1. TaWN<sub>2</sub> [No. 25], As<sub>N</sub> defect (next to 6 Ta), 1 in 12: r2SCAN+D3(BJ) density of states within about 0.4 eV of the Fermi level 0.362 states/eV per atom
2. Be<sub>4</sub>La<sub>2</sub>YScO<sub>10</sub> [No. 1]: DFT (LDA) (remark: doubtful: it includes the strain energy of another functional's geometry) energy of mixing from Be2LaYO5 and Be2LaScO5 in the Cc structure 8.798 meV/atom